Calculated properties

Crystal  Symmetry  Method  Result
Rh6Zn5Sb  Immm  DFT-r2SCAN  Vzz at the Sb nucleus -2.03 ×10²¹ V/m²; EFG asymmetry parameter η at the Sb site 0.29; unsigned quadrupole coupling constant (QCC) of Sb 26.7 MHz; highest zero-field quadrupole resonance frequency of the Sb nuclei 7.88 MHz
K6BrF5  C2/m  DFT-r2SCAN  Vzz at the Br nucleus -0.68 ×10²¹ V/m²; EFG asymmetry parameter η at the Br site 0.12; unsigned quadrupole coupling constant (QCC) of Br 5.10 MHz; highest zero-field quadrupole resonance frequency of the Br nuclei 2.56 MHz